Within r²SCAN, the (10-13) surface of Mg7Ag2 (P-3m1) is found to have a work function of 3.96 eV.
monoclinic Tb$_4$Ag$_4$Al$_8$H (P2) (spin polarization neglected) was studied in r²SCAN, where its formation energy equals -0.41 eV per atom.
Within r²SCAN, a (310)-oriented surface of cubic Pt$_3$Bi$_2$S$_2$ (I2$_1$3) is found to have a surface energy of 0.70 J/m².
The (110) surface of Bi2Ir2O7 (Fd-3m) was studied in r²SCAN, where its work function equals 4.58 eV.
Bi on Se's site in HgZn2Se3 (Cc) was studied in r2SCAN+rVV10, against HSE06's band edges, where its defect's donor level, below the conduction-band bottom equals 0.92 eV, its defect's acceptor level, above the valence-band top equals 0.85 eV and its defect's deepest level, from the nearer band edge equals 0.59 eV.
Within r²SCAN, cubic ScPd (Pm$\bar{3}$m) is found to have a density of 7.03 g/cm³, a cohesive energy of 4.97 eV/atom and a states at Fermi level of 0.597 per eV per atom.
tetragonal Zr$_3$Cu$_4$Ge$_6$ (I4/mmm) was studied in revTPSS, where its density equals 7.85 g/cm³ and its states at Fermi level equals 0.23 per eV per atom.
MgAu2Ga (P63/mmc) was studied in r2SCAN+rVV10, where its magnetic moment equals 0.00 μB per atom.